Calculated properties

Crystal; Space group; Method; Result; experimental value
Co₂As; Amm2; DFT (r2SCAN); "calculated density 8.81 g/cm³; formation energy ΔEcp relative to the most competing phases 136 meV/atom; cohesive energy of the solid 4.11 eV/atom; density of states at the Fermi energy 0.60 per eV per atom"; Co2As (phase not stated): density 8.28 g/cm³
HfAuGa; F-43m; DFT (r2SCAN); "calculated density 12.26 g/cm³; cohesive energy of the solid 4.78 eV/atom"; -
AlPaMoO₇; R3m; DFT (r2SCAN); "calculated density 3.46 g/cm³; formation energy ΔEcp relative to the most competing phases 93 meV/atom; cohesive energy of the solid 6.45 eV/atom"; -
Zn₇N₄I₂; F-43m; DFT (PBE); "calculated density 5.36 g/cm³; formation energy ΔEcp relative to the most competing phases 169 meV/atom; cohesive energy of the solid 2.40 eV/atom"; -
CsTh2Se6; Immm; DFT (r2SCAN); "calculated density 6.32 g/cm³; formation energy ΔEcp relative to the most competing phases -44 meV/atom; cohesive energy of the solid 4.79 eV/atom; density of states at the Fermi energy 0.08 per eV per atom"; -
Gd₃SbO₇; Cmcm; DFT (r2SCAN); "calculated density 7.77 g/cm³; formation energy ΔEcp relative to the most competing phases -62 meV/atom; cohesive energy of the solid 6.29 eV/atom"; -
Sr₃Zn₂Al₂; Immm; DFT (r2SCAN); "calculated density 3.58 g/cm³; formation energy ΔEcp relative to the most competing phases 55 meV/atom; cohesive energy of the solid 2.42 eV/atom; density of states at the Fermi energy 0.73 per eV per atom"; -
Nd2ZnGa; Fm-3m; DFT (r2SCAN); "calculated density 7.02 g/cm³; density of states at the Fermi energy 0.811 per eV per atom"; -
MgMnV₄O₆; P3m1; r2SCAN+U; "calculated density 5.17 g/cm³; formation energy ΔEcp relative to the most competing phases 43 meV/atom"; -
Th₃O₂Te₃Cl₂; P2₁/m; r2SCAN+rVV10; "calculated density 8.09 g/cm³; cohesive energy of the solid 6.02 eV/atom"; -
TlF; I41/amd; DFT (r2SCAN); "calculated density 6.52 g/cm³; formation energy ΔEcp relative to the most competing phases 29 meV/atom; cohesive energy of the solid 3.32 eV/atom"; TlF (Pbcm): density 8.36 g/cm³ (293 K), cohesive energy 3.02 eV per atom (heats of formation)
Rb₃Lu₃Te₂S₄; P-3m1; r2SCAN+rVV10; "calculated density 5.60 g/cm³; formation energy ΔEcp relative to the most competing phases 59 meV/atom; cohesive energy of the solid 4.68 eV/atom"; -
Ba2Sr2Zr5O14; Cmmm; DFT (r2SCAN); "calculated density 5.65 g/cm³; cohesive energy of the solid 6.86 eV/atom"; -
TlTaF6; R-3; r2SCAN+rVV10; "calculated density 6.71 g/cm³; formation energy ΔEcp relative to the most competing phases -50 meV/atom; cohesive energy of the solid 5.22 eV/atom"; -
Li₂US₃; C2/m; DFT (r2SCAN); "calculated density 4.79 g/cm³; formation energy ΔEcp relative to the most competing phases -31 meV/atom; cohesive energy of the solid 4.61 eV/atom; density of states at the Fermi energy 0.17 per eV per atom"; -
Cs₂KSi₂O₃(OH)₅; Cm; DFT (r2SCAN); "calculated density 3.05 g/cm³; cohesive energy of the solid 4.52 eV/atom"; -